First-principles data

When F on S's site next to interstitial H in 2H-MoS2 (space group P63/mmc) (2H polytype, at the measured lattice, charge 0) is calculated with r2SCAN (remark: such values missed their lab check, which had only other elements), the initial-state Mo 3d binding-energy shift from the perfect crystal (one atom 2.3 Å from the defect's centre, the lower in value of 2 sorts there) is -0.59 eV, the initial-state Mo 3d binding-energy shift from the perfect crystal (mean over 2 atoms 2.3 Å from the defect's centre, the higher in value of 2 sorts there) is 0.31 eV, the initial-state S 2p binding-energy shift from the perfect crystal (one atom 2.8 Å from the defect's centre) is -0.05 eV, the initial-state S 2p binding-energy shift from the perfect crystal (mean over 2 atoms 3.0 Å from the defect's centre) is 0.00 eV, the initial-state S 2p binding-energy shift from the perfect crystal (mean over 2 atoms 3.1 Å from the defect's centre) is 0.01 eV and the initial-state S 2p binding-energy shift from the perfect crystal (mean over 2 atoms 3.4 Å from the defect's centre) is 0.04 eV.